DFT results

[DFT-PBEsol] ZrTiPd2Sn2 (P-4m2) (remark: without LO-TO splitting): highest Γ-point phonon frequency = 227 cm^-1
[WC] α-LiAlO2, +0.5% (0001) biaxial strain: computed minimum direct band gap = 6.398 eV